Ba2TiTaO6 (P4/mmm); PET-OMat-S (machine-learned potential); mean atomic volume 14 Å3/atom